Formula & Symmetry & Case & Method & Net spin on the atom (in its Voronoi cell) [electrons] \\
\hline
diamond cubic Si & Fd-3m & As on Si's site next to Zn on Si's site, charge 0, spin 1/2, about Cs symmetry, nucleus: Si with 4 Si at 2.35 to 2.36 Å, 3.81 Å from the atom with the most spin, mean of 2 alike, the lower in isotropic coupling's size of 2 such & DD-PBE0 on HSE06 geometries & 0.015 \\